DFT results

Na3Ag3As2 (R-3m) by HSE06 -> cell parameter a 5.683 Å, c-axis lattice parameter 20.43 Å, density 4.727 g cm⁻³, mean NN distance 2.780 Å, shortest bond length from Na to its first coordination sphere 2.932 Å, largest Na–ligand distance in the first coordination shell 3.833 Å